Simulation summary

Calculations on As2 In3 P1 (I-4m2, tetragonal) (ε_biax = +3% in the (001) plane, all other strains zero) with DFT-PBEsol (remark: without LO-TO splitting) yield a highest optical phonon frequency at Γ of 274 cm^-1.
Calculations on Al1 O6 Y3 (R3, rhombohedral) with DFT-PBE (remark: doubtful) yield a hole effective mass (harmonic mean over directions) of 2.232 m_0.
With EAM (force field), we obtain for Al2 Co1 Ni1 (P3m1, trigonal) (remark: doubtful: it relaxed to a cell whose proportions differ from the given one's by over 8%) a lowest optical phonon frequency at Γ (imaginary shown as negative) of 29.89 cm^-1.
With DFT-PBEsol, we obtain for B1 Ga1 P2 (P3m1, trigonal) ((0001)-plane biaxial strain: -0.8%) an energy relative to the unstrained structure of 1.691 meV atom⁻¹ and an average of the two in-plane principal stresses (tension taken as positive) of -2.148 GPa.
With DFT-PBE, we obtain for PbFCl-type SrFBr an a of 4.247 Å, a unit-cell parameter c of 7.560 Å, a theoretical density of 4.543 g/cm3, a mean distance to the closest neighbouring atom of 2.778 Å, a shortest F–X distance (X in the first shell) of 2.537 Å and a largest F–ligand distance in the first coordination shell of 2.537 Å. Measurements on it find a = 4.218, c = 7.337 Å (PbFCl type).
Calculations on tetragonal HfO2 ((001)-plane biaxial strain: -1%) with SCAN (remark: doubtful) yield a hole effective mass (harmonic mean over directions) of 1.232 m_0.
With PET-MAD-S 1.6 (machine-learned potential), we obtain for In1 N6 Y5 (C2/m, monoclinic) a lowest optical phonon frequency at Γ (imaginary shown as negative) of 100.8 cm^-1.
Calculations on Cd2 Se1 Te1 (P3m1, trigonal) ((0001)-plane biaxial strain: +0.75%) with SevenNet-l3i5 (machine-learned potential) (remark: without LO-TO splitting) yield a highest optical phonon frequency at Γ of 162 cm^-1.